PBEsol run on Al3 Ga1 P2 Sb2 in R3m, +2.4% shear deformation between [112̄0] and [11̄00] (remark: without LO-TO splitting) finished: ω_max(Γ) = 425 cm⁻¹
rVV10 run on Hf1 Se2 Te2 Zr1 in C2/m, -2.4% biaxial strain parallel to (100) (remark: without LO-TO splitting) finished: ω_max(Γ) = 224 cm⁻¹
PET-OMat-S (machine-learned potential) run on Al2 Co7 in P3̄m1 finished: average volume per atom = 11.4 Å^3/atom
LDA run on LaNbS4 in I41/a (remark: doubtful: it includes the strain energy of another functional's geometry) finished: ΔEf = -1.41 eV atom⁻¹
PBE0 run on ordered Sc₀.₅Al₀.₅N in R3̄m, at 2.5 GPa finished: theoretical Eg (direct) = 4.622 eV
LDA run on Pt2S3Te in P3m1, -1.5% biaxial strain in the (0001) plane finished: electronic density of states near the Fermi level (within about 0.2 eV) = 0.220 states/eV per atom
MACE-MPA-0 (machine-learned potential) run on Ag2 Ge1 O6 Te1 in R3 (remark: without LO-TO splitting) finished: ω_max(Γ) = 622 cm⁻¹
HSE06 run on Au2 In1 Pd1 in P4/mmm (remark: without LO-TO splitting) finished: ω_max(Γ) = 153 cm⁻¹
r2SCAN+D3(BJ) run on NaN3 in C2/m finished: mean clamped-ion dielectric constant = 2.369, static refractive index n(0) averaged over directions = 1.539 [measured: NaN3 (R-3m): electronic permittivity = 2.2, refractive index = 1.52 (along c)]
LDA run on GeSi7C8 in F-43m finished: directionally averaged hole effective mass (harmonic mean) = 0.524 m0
MACE-MPA-0 (machine-learned potential) run on As1 B1 Si2 in I4̄2d, +0.5% biaxial strain parallel to (100) finished: strain energy per atom = 0.300 meV atom⁻¹, ⟨σ∥⟩ (tension positive) = 0.597 GPa
PBEsol run on Cd1 H6 Sr2 in Fm3̄m, with the lattice vectors of Ba₂CdH₆ (remark: doubtful) finished: mean clamped-ion dielectric constant = 5.626, static refractive index n(0) averaged over directions = 2.372
LDA run on C1 Ge3 Pb4 in P4̄m2 finished: electronic density of states near the Fermi level (within about 0.2 eV) = 0.256 states/eV per atom
PET-OMat-S (machine-learned potential) run on F6 Na1 Ru1 in R3̄, +1% biaxial strain parallel to (0001) (remark: doubtful: it relaxed to a cell whose proportions differ from the given one's by over 8%) finished: average volume per atom = 17.3 Å^3/atom
mTASK run on Cd1 S3 Te1 Zn3 in Cm finished: theoretical band-gap energy = 1.81 eV
MS-B86bl run on TaTi2Mo3 in P4/mmm finished: electronic density of states near the Fermi level (within about 0.2 eV) = 1.517 states/eV per atom